[r2SCAN+rVV10] phenol adsorbed on amorphous SiO2 with 4.1 OH per nm², coverage 0.69 per nm², intact (remark: this method missed its lab check; one small patch, and a learned potential made the glass; the surface is metastable, as it has a lower form): electronic adsorption energy ΔE_ads, exothermic negative = -1.12 eV
[rev-vdW-DF2//r2SCAN+rVV10] pyridine adsorbed on Si(110), with one H on each top Si atom, undissociated, 0.80 molecules/nm² (remark: not checked against measurements): electronic adsorption energy ΔE_ads, exothermic negative = -0.35 eV